DFT results

An O atom (bonded to 3 Ga; 3.13 Å from the defect) at an O vacancy (charge 0; the missing O was bonded to 3 Ga; nearest metals Ga at 1.5 Å, Ga at 2.0 Å, Ga at 2.1 Å, In at 3.5 Å and Ga at 3.7 Å) in amorphous In-Ga oxide (In:Ga = 1:5) was studied in r²SCAN (remark: not checked against measurements; a learned potential made the glass; with the core hole its sign may differ), where its O 1s binding energy shift in the initial-state approximation, relative to the O mean in the pristine film equals 0.27 eV and its O 1s BE shift (initial state only, same atom, defective minus pristine) equals 0.22 eV.
An O atom (bonded to 2 Ga and 1 Zn; 3.10 Å from the defect) at an O vacancy holding two H (charge +2; as one H on metal and a hydroxyl; the missing O was bonded to 2 Ga and 2 Zn; nearest metals Ga at 1.9 Å, Zn at 1.9 Å, Ga at 2.4 Å, Zn at 2.5 Å and Zn at 3.3 Å) in gallium zinc oxide (amorphous, 2 Ga per 1 Zn) was studied in r²SCAN (remark: not checked against measurements; a learned potential made the glass; without the cell's charged background, about 0.2 eV higher per unit of positive charge; with the core hole its sign may differ), where its O 1s binding energy shift in the initial-state approximation, relative to the O mean in the pristine film equals -0.22 eV and its O 1s BE shift (initial state only, same atom, defective minus pristine) equals 0.22 eV.
Within r²SCAN, an O atom (bonded to 1 In and 2 Ga; 2.92 Å from the defect) at an O vacancy with one H 2.1 Å away (charge -1; as H on metal; the missing O was bonded to 2 Ga and 1 Zn; the metals nearest to the vacant site are Ga at 1.4 Å, Ga at 1.4 Å, Zn at 1.9 Å, Ga at 3.8 Å and In at 3.8 Å) in a-InGaZnO4 (low density, 5.24 g/cc) (remark: not checked against measurements; a learned potential made the glass; metals trap two of the electrons, and in HSE06 such forms are almost never as stable as charge +1; without the cell's charged background, about 0.2 eV higher per unit of positive charge; with the core hole its sign may differ) is found to have an O 1s binding energy shift in the initial-state approximation, relative to the O mean in the pristine film of 0.22 eV and an O 1s BE shift (initial state only, same atom, defective minus pristine) of -0.07 eV.
Within r²SCAN, an O atom (bonded to 3 Zn; to 4 Zn without the defect; 1.66 Å from the defect) at interstitial H (charge -1; as a hydroxyl; nearest metals Zn at 2.3 Å, Zn at 2.3 Å, Zn at 2.5 Å, Zn at 2.6 Å and Zn at 2.8 Å) in amorphous InGaZnO_x (In/Ga/Zn molar ratio 2/1/3) (remark: not checked against measurements; a learned potential made the glass; metals trap two of the electrons, and in HSE06 such forms are almost never as stable as charge +1; includes a lasting rearrangement of the glass; without the cell's charged background, about 0.2 eV higher per unit of positive charge; with the core hole its sign may differ) is found to have an O 1s binding energy shift in the initial-state approximation, relative to the O mean in the pristine film of -0.49 eV and an O 1s BE shift (initial state only, same atom, defective minus pristine) of -0.53 eV.
An O atom (bonded to 3 Ga; 2.63 Å from the defect) at interstitial H (charge -1; as a hydroxyl; nearest metals Ga at 2.4 Å, Ga at 2.4 Å, Ga at 2.5 Å, In at 2.6 Å and Ga at 3.1 Å) in indium gallium oxide (amorphous, 1 In per 2 Ga) was studied in r²SCAN (remark: not checked against measurements; a learned potential made the glass; metals trap two of the electrons, and in HSE06 such forms are almost never as stable as charge +1; includes a lasting rearrangement of the glass; without the cell's charged background, about 0.2 eV higher per unit of positive charge; with the core hole its sign may differ), where its O 1s binding energy shift in the initial-state approximation, relative to the O mean in the pristine film equals 0.17 eV and its O 1s BE shift (initial state only, same atom, defective minus pristine) equals -0.40 eV.
Within r²SCAN, an O atom (neighbours Ga at 1.88 Å (which has 4 O), Zn at 2.01 Å (4 O), Zn at 2.04 Å (4 O), Zn at 2.07 Å (4 O); 3.14 Å from the defect) at an O vacancy (charge +2; the missing O was bonded to 2 Ga and 1 Zn; nearest metals Ga at 3.0 Å, Zn at 3.0 Å, Ga at 3.0 Å, Ga at 3.0 Å and Ga at 3.7 Å) in gallium zinc oxide (amorphous, 1 Ga per 1 Zn) (remark: not checked against measurements; a learned potential made the glass; includes a lasting rearrangement of the glass; without the cell's charged background, about 0.2 eV higher per unit of positive charge; with the core hole its sign may differ) is found to have an O 1s binding energy shift in the initial-state approximation, relative to the O mean in the pristine film of 0.66 eV and an O 1s BE shift (initial state only, same atom, defective minus pristine) of 1.17 eV.
Within r²SCAN, an O atom (bonded to 4 In; 3.15 Å from the defect) at an O vacancy holding two H (charge +2; as one H on metal and a hydroxyl; the missing O was bonded to 1 In and 2 Zn; nearest metals Zn at 1.7 Å, In at 2.1 Å, Zn at 2.5 Å, In at 3.4 Å and In at 3.5 Å) in indium zinc oxide (amorphous, 2 In per 1 Zn) (remark: not checked against measurements; a learned potential made the glass; without the cell's charged background, about 0.2 eV higher per unit of positive charge; with the core hole its sign may differ) is found to have an O 1s binding energy shift in the initial-state approximation, relative to the O mean in the pristine film of 0.51 eV and an O 1s BE shift (initial state only, same atom, defective minus pristine) of -0.06 eV.
Within r²SCAN, an O atom (bonded to 2 In and 1 Ga; 3.01 Å from the defect) at interstitial H (charge +1; as a hydroxyl; nearest metals Ga at 2.4 Å, In at 2.5 Å, In at 2.8 Å, In at 2.9 Å and In at 3.0 Å) in amorphous InGaZnO_x (In/Ga/Zn molar ratio 3/2/1) (remark: not checked against measurements; a learned potential made the glass; without the cell's charged background, about 0.2 eV higher per unit of positive charge; with the core hole its sign may differ) is found to have an O 1s binding energy shift in the initial-state approximation, relative to the O mean in the pristine film of 0.24 eV and an O 1s BE shift (initial state only, same atom, defective minus pristine) of 0.04 eV.
Within r²SCAN, an O atom (bonded to 3 In and 1 Ga; 3.85 Å from the defect) at an O vacancy holding two H (charge +2; as one H on metal and a hydroxyl; the missing O was bonded to 1 In and 2 Ga; nearest metals Ga at 1.8 Å, Ga at 2.0 Å, In at 2.6 Å, In at 3.3 Å and In at 3.3 Å) in amorphous In-Ga oxide (In:Ga = 2:1) (remark: not checked against measurements; a learned potential made the glass; includes a lasting rearrangement of the glass; without the cell's charged background, about 0.2 eV higher per unit of positive charge; with the core hole its sign may differ) is found to have an O 1s binding energy shift in the initial-state approximation, relative to the O mean in the pristine film of 0.79 eV and an O 1s BE shift (initial state only, same atom, defective minus pristine) of -0.14 eV.
An O atom (bonded to 3 Ga; 3.03 Å from the defect) at interstitial H (charge -1; as a hydroxyl; nearest metals Zn at 2.5 Å, Ga at 2.5 Å, Ga at 2.6 Å, Ga at 2.6 Å and Ga at 2.8 Å) in gallium zinc oxide (amorphous, 5 Ga per 1 Zn) was studied in r²SCAN (remark: not checked against measurements; a learned potential made the glass; metals trap two of the electrons; without the cell's charged background, about 0.2 eV higher per unit of positive charge; with the core hole its sign may differ), where its O 1s binding energy shift in the initial-state approximation, relative to the O mean in the pristine film equals -0.76 eV and its O 1s BE shift (initial state only, same atom, defective minus pristine) equals -0.69 eV.
An O atom (bonded to 2 In and 2 Zn; 3.01 Å from the defect) at interstitial H (charge -1; as H on metal; nearest metals Zn at 1.6 Å, Zn at 1.7 Å, Zn at 3.2 Å, Zn at 3.2 Å and Zn at 3.2 Å) in indium zinc oxide (amorphous, 1 In per 2 Zn) was studied in r²SCAN (remark: not checked against measurements; a learned potential made the glass; usually not the lowest form at this charge; without the cell's charged background, about 0.2 eV higher per unit of positive charge; with the core hole its sign may differ), where its O 1s binding energy shift in the initial-state approximation, relative to the O mean in the pristine film equals 0.21 eV and its O 1s BE shift (initial state only, same atom, defective minus pristine) equals -0.13 eV.
An O atom (bonded to 2 In, 1 Ga and 1 Zn; 3.45 Å from the defect) at interstitial H (charge -1; as H on metal; nearest metals In at 1.8 Å, In at 2.1 Å, Ga at 2.7 Å, Ga at 2.8 Å and In at 3.2 Å) in amorphous InGaZnO_x (In/Ga/Zn molar ratio 2/3/1) was studied in r²SCAN (remark: not checked against measurements; a learned potential made the glass; the structure isn't a minimum in HSE06; usually not the lowest form at this charge; includes a lasting rearrangement of the glass; without the cell's charged background, about 0.2 eV higher per unit of positive charge; with the core hole its sign may differ), where its O 1s binding energy shift in the initial-state approximation, relative to the O mean in the pristine film equals 0.04 eV and its O 1s BE shift (initial state only, same atom, defective minus pristine) equals 0.14 eV.
An O atom (bonded to 1 In, 1 Ga and 1 Zn; 2.94 Å from the defect) at an O vacancy (charge +2; the missing O was bonded to 2 In and 1 Zn; nearest metals Zn at 1.9 Å, In at 1.9 Å, In at 2.3 Å, In at 3.1 Å and In at 3.2 Å) in amorphous InGaZnO_x (In/Ga/Zn molar ratio 4/1/1) was studied in r²SCAN (remark: not checked against measurements; a learned potential made the glass; without the cell's charged background, about 0.2 eV higher per unit of positive charge; with the core hole its sign may differ), where its O 1s binding energy shift in the initial-state approximation, relative to the O mean in the pristine film equals 0.38 eV and its O 1s BE shift (initial state only, same atom, defective minus pristine) equals 0.08 eV.
An O atom (bonded to 1 In and 2 Ga; 3.59 Å from the defect) at an O vacancy (charge 0; the missing O was bonded to 1 In, 1 Ga and 1 Zn; nearest metals Ga at 1.7 Å, Zn at 1.7 Å, In at 2.9 Å, Ga at 3.1 Å and Ga at 3.2 Å) in amorphous InGaZnO_x (In/Ga/Zn molar ratio 1/2/1) was studied in r²SCAN (remark: not checked against measurements; a learned potential made the glass; includes a lasting rearrangement of the glass; with the core hole its sign may differ), where its O 1s binding energy shift in the initial-state approximation, relative to the O mean in the pristine film equals -0.04 eV and its O 1s BE shift (initial state only, same atom, defective minus pristine) equals -0.05 eV.
Within r²SCAN, an O atom (bonded to 1 In, 1 Ga and 2 Zn; 3.27 Å from the defect) at an O vacancy holding two H (charge 0; as two H on metals; the missing O was bonded to 1 Ga and 3 Zn; nearest metals Zn at 1.7 Å, Zn at 2.0 Å, Ga at 2.3 Å, Zn at 2.9 Å and Ga at 3.2 Å) in amorphous InGaZnO_x (In/Ga/Zn molar ratio 1/3/2) (remark: not checked against measurements; a learned potential made the glass; with the core hole its sign may differ) is found to have an O 1s binding energy shift in the initial-state approximation, relative to the O mean in the pristine film of 0.00 eV and an O 1s BE shift (initial state only, same atom, defective minus pristine) of -0.04 eV.
An O atom (bonded to 1 In and 3 Zn; 3.01 Å from the defect) at an O vacancy holding two H (charge +2; as one H on metal and a hydroxyl; the missing O was bonded to 4 Zn; nearest metals Zn at 1.9 Å, Zn at 2.0 Å, Zn at 2.2 Å, Zn at 2.4 Å and Zn at 2.7 Å) in indium zinc oxide (amorphous, 1 In per 5 Zn) was studied in r²SCAN (remark: not checked against measurements; a learned potential made the glass; without the cell's charged background, about 0.2 eV higher per unit of positive charge; with the core hole its sign may differ), where its O 1s binding energy shift in the initial-state approximation, relative to the O mean in the pristine film equals 0.07 eV and its O 1s BE shift (initial state only, same atom, defective minus pristine) equals 0.39 eV.
An O atom (bonded to 1 In and 2 Ga; 2.84 Å from the defect) at an O vacancy holding one H (charge -1; as H on metal; the missing O was bonded to 3 In and 1 Ga; nearest metals Ga at 1.7 Å, In at 2.0 Å, In at 2.4 Å, In at 2.7 Å and In at 2.9 Å) in indium gallium oxide (amorphous, 1 In per 1 Ga) was studied in r²SCAN (remark: not checked against measurements; a learned potential made the glass; the structure isn't a minimum in HSE06; it may ionize in a larger cell; metals trap two of the electrons, and in HSE06 such forms are almost never as stable as charge +1; without the cell's charged background, about 0.2 eV higher per unit of positive charge; with the core hole its sign may differ), where its O 1s binding energy shift in the initial-state approximation, relative to the O mean in the pristine film equals -0.03 eV and its O 1s BE shift (initial state only, same atom, defective minus pristine) equals -0.03 eV.
Within r²SCAN, an O atom (bonded to 3 In and 1 Ga; 3.00 Å from the defect) at an O vacancy (charge +2; the missing O was bonded to 2 In and 1 Ga; nearest metals Ga at 2.0 Å, In at 2.5 Å, In at 3.0 Å, In at 3.2 Å and Ga at 3.4 Å) in indium gallium oxide (amorphous, 3 In per 1 Ga) (remark: not checked against measurements; a learned potential made the glass; includes a lasting rearrangement of the glass; without the cell's charged background, about 0.2 eV higher per unit of positive charge; with the core hole its sign may differ) is found to have an O 1s binding energy shift in the initial-state approximation, relative to the O mean in the pristine film of 0.27 eV and an O 1s BE shift (initial state only, same atom, defective minus pristine) of 0.06 eV.
An O atom (bonded to 4 In; 3.40 Å from the defect) at two interstitial H from a split H2 (charge 0; as one H on metal and a hydroxyl; the metals nearest to either H are In at 1.8 Å, Zn at 2.3 Å, In at 2.6 Å, In at 2.8 Å and In at 3.2 Å) in amorphous In-Zn oxide (In:Zn = 5:1) was studied in r²SCAN (remark: not checked against measurements; a learned potential made the glass; with the core hole its sign may differ), where its O 1s binding energy shift in the initial-state approximation, relative to the O mean in the pristine film equals 0.18 eV and its O 1s BE shift (initial state only, same atom, defective minus pristine) equals 0.09 eV.
Within r²SCAN, an O atom (bonded to 1 Ga and 3 Zn; 2.83 Å from the defect) at an O vacancy (charge +2; the missing O was bonded to 4 Zn; nearest metals Zn at 2.0 Å, Zn at 2.2 Å, Zn at 2.6 Å, Zn at 2.9 Å and Zn at 3.3 Å) in gallium zinc oxide (amorphous, 1 Ga per 5 Zn) (remark: not checked against measurements; a learned potential made the glass; without the cell's charged background, about 0.2 eV higher per unit of positive charge; with the core hole its sign may differ) is found to have an O 1s binding energy shift in the initial-state approximation, relative to the O mean in the pristine film of 0.70 eV and an O 1s BE shift (initial state only, same atom, defective minus pristine) of 0.40 eV.
Within r²SCAN, an O atom (bonded to 3 In and 1 Zn; 3.26 Å from the defect) at interstitial H (charge -1; as a hydroxyl; nearest metals Zn at 2.4 Å, Zn at 2.4 Å, Zn at 2.4 Å, Ga at 2.6 Å and In at 2.7 Å) in amorphous InGaZnO_x (In/Ga/Zn molar ratio 5/1/6) (remark: not checked against measurements; a learned potential made the glass; it may ionize in a larger cell; metals trap two of the electrons, and in HSE06 such forms are almost never as stable as charge +1; includes a lasting rearrangement of the glass; without the cell's charged background, about 0.2 eV higher per unit of positive charge; with the core hole its sign may differ) is found to have an O 1s binding energy shift in the initial-state approximation, relative to the O mean in the pristine film of -0.25 eV and an O 1s BE shift (initial state only, same atom, defective minus pristine) of -0.09 eV.
An O atom (bonded to 2 In and 2 Zn; 3.80 Å from the defect) at an O vacancy (charge +2; the missing O was bonded to 3 In and 1 Zn; nearest metals Zn at 2.2 Å, In at 2.4 Å, In at 2.5 Å, In at 2.6 Å and In at 3.0 Å) in amorphous In-Ga-Zn oxide (In:Ga:Zn = 5:1:3) was studied in r²SCAN (remark: not checked against measurements; a learned potential made the glass; without the cell's charged background, about 0.2 eV higher per unit of positive charge; with the core hole its sign may differ), where its O 1s binding energy shift in the initial-state approximation, relative to the O mean in the pristine film equals -0.40 eV and its O 1s BE shift (initial state only, same atom, defective minus pristine) equals -0.23 eV.
An O atom (bonded to 3 In and 1 Zn; 2.75 Å from the defect) at interstitial H (charge +1; as a hydroxyl; nearest metals Zn at 2.3 Å, In at 2.5 Å, In at 2.5 Å, In at 2.7 Å and In at 2.8 Å) in amorphous In-Zn oxide (In:Zn = 1:3) was studied in r²SCAN (remark: not checked against measurements; a learned potential made the glass; without the cell's charged background, about 0.2 eV higher per unit of positive charge; with the core hole its sign may differ), where its O 1s binding energy shift in the initial-state approximation, relative to the O mean in the pristine film equals 0.05 eV and its O 1s BE shift (initial state only, same atom, defective minus pristine) equals 0.41 eV.
Within r²SCAN, an O atom (bonded to 2 In and 1 Ga; 3.91 Å from the defect) at an O vacancy (charge 0; the missing O was bonded to 3 In and 1 Ga; nearest metals Ga at 1.6 Å, In at 1.8 Å, In at 2.6 Å, In at 2.7 Å and Ga at 3.2 Å) in amorphous InGaZnO_x (In/Ga/Zn molar ratio 1/4/1) (remark: not checked against measurements; a learned potential made the glass; with the core hole its sign may differ) is found to have an O 1s binding energy shift in the initial-state approximation, relative to the O mean in the pristine film of -0.51 eV and an O 1s BE shift (initial state only, same atom, defective minus pristine) of 0.09 eV.